Calculated properties

Task: estimate the HSE06 result for the BaCs₂I₄(100) surface in C2/m (13.4 Å thick).
Answer: theoretical E_gap 4.70 eV

Task: estimate the HSE12 result for V2MnBr6 in C2/m (remark: not the ground state).
Answer: theoretical E_gap 4.22 eV

Q: What does HSEsol give for the AlRu₃Ta₄(110) surface in P4/mmm (4.2 Å thick)?
A: The theoretical E_gap is 0.00 eV.

Q: What does HSE06 give for InPd₄Y₅ in P4/mmm?
A: The theoretical E_gap is 0.00 eV.

Task: estimate the HSE06 result for the IrScY(10-10) surface in P-62m (12.2 Å thick).
Answer: theoretical E_gap 0.00 eV

Task: estimate the HSEsol result for the AlHf₂N MAX phase(11-20) surface (7.9 Å thick).
Answer: theoretical E_gap 0.00 eV

Task: estimate the LDA result for the AgSn₅(010) surface in Cmmm (14.7 Å thick).
Answer: theoretical E_gap 0.00 eV

Task: estimate the HISS result for the In₃SbTe₂(10-10) surface in P-3m1 (11.2 Å thick).
Answer: theoretical E_gap 0.00 eV